First-principles data

Within PET-MAD (a learned potential), a Σ5(210) Rh GB with Si_i at site 1 is found to have a segregation energy normalized by the number of defects of -1.65 eV, a grain boundary energy per unit area of -0.269 J m-2 and an excess volume per unit area of 0.899 Å. the S–C co-doped Σ13(320) boundary of molybdenum (S in interstice 1, C in interstice 2) was studied in r2SCAN (relaxing), where its segregation energy normalized by the number of defects equals -2.42 eV, its excess volume per unit area equals 0.551 Å and its specific resistance AR equals 1.114 fΩ m².